{"compound": "zirconium gallium carbide ZrGa8C7", "space_group": "R-3m, No. 166", "method": "hybrid DFT (HSE06)", "heat of formation [eV per atom]": 0.29}
{"compound": "Ti2S3 (dititanium trisulfide)", "space_group": "C2/m, No. 12", "method": "r²SCAN+rVV10", "heat of formation [eV per atom]": -1.65}